Calculated properties

Compound  Symmetry  Method  Elastic shear modulus [GPa]  Young's modulus of elasticity [GPa]
Fe₁₃O₂₀  P2₁/c, monoclinic  DFT-r2SCAN  84  221